Computed values

- Pt2Si (space group I4/mmm), interstitial O next to a vacancy of Si, in a hole beside the vacant site: r2SCAN (remark: not checked against measurements) formation energy relative to that of O's most stable site (extreme Pt-rich limit, where a native defect costs no energy) 0.00 eV, formation energy relative to that of O's most stable site (extreme Si-rich limit, where a native defect costs no energy) 4.54 eV, formation energy relative to that of O's most stable site (chemical potentials midway between their two extremes) 2.26 eV